According to r2SCAN, a Ge-for-La substitution neighboring an Al-for-La substitution in hexagonal La$_2$O$_3$ [P-3m1] (charge -1, atom: Al with 4 O at 1.77 to 1.83 Å, part of the defect) has a Bader charge of Al (ground state) of 2.47 e.

At the r2SCAN level, Al diffusion via vacancies in NiSi$_2$ [Fm-3m] (substitutional on the Si site, paired with V_Si) shows a Bader charge of Al (in the lowest state) of 2.20 e, a magnetic moment of Al (in the lowest state) of 0 μB, a relaxation volume (in the lowest state) of -8.7 Å³, a shortest Al-Ni distance (in the lowest state) of 2.39 Å and a shortest Al-Si distance (in the lowest state) of 2.68 Å.

At the r²SCAN on r²SCAN+rVV10 geometries level, a surface Al atom (bonded to 4 O, and to N of the adsorbate; 1.7 Å below the adsorbate-free surface's top heavy atom) beside intact adsorbed Mo(NtBu)2(NMe2)2 on amorphous Al2O3 with 7.2 OH per nm² (coverage 0.45 per nm²) (remark: one small patch, and a learned potential made the glass; the surface is metastable, as it has a lower form; at best metastable, as a reacted form is lower; a bond of the surface opens) shows a Bader charge of Al (ground state) of 2.50 e and a Bader charge of Al (with the core hole, counting its charge) of 2.89 e.

At the r2SCAN level, an Al atom (bonded to 6 O at 1.83 to 2.06 Å; 5.4 Å into the amorphous Al2O3 from the electrode's outer plane) in a stack of amorphous Al2O3 between TaN(001) electrodes (remark: one small model of the interface; the stack has a lower, rebuilt form) shows a Bader charge of Al (ground state) of 2.60 e and a gain of electrons on the atom with a core hole (in the bands within about 1 eV of the Fermi level) of 0.06.